| compound | space group | method | remark | energy of mixing from MnNi3 and PtNi3 in the Pm-3m structure [meV/atom] |
|---|---|---|---|---|
| Mn-Pt-Ni compound MnPt₂Ni₉ | P-3m1 | r2SCAN+rVV10 | doubtful: it includes the strain energy of another functional's geometry | -3.768 |